DFT results

formula	symmetry	case	functional	remark	result
wurtzite gallium(III) nitride	-	carbon–oxygen complex (C_Ga–O_N)	HSE06	shallow levels aren't counted	maximum stable charge 2 e; minimum stable defect charge q 1 e
monoclinic HfO2	P21/c	Si on Hf's site next to Y on Hf's site	HSE06	shallow levels aren't counted	maximum stable charge 2 e
4H-silicon carbide	-	boron–phosphorus complex (B_C–P_C)	HSE06	shallow levels aren't counted	maximum stable charge 1 e; minimum stable defect charge q 0 e
diamond cubic silicon	-	bismuth–selenium complex (Bi_Si–Se_Si)	HSE06	shallow levels aren't counted	maximum stable charge 1 e; minimum stable defect charge q 0 e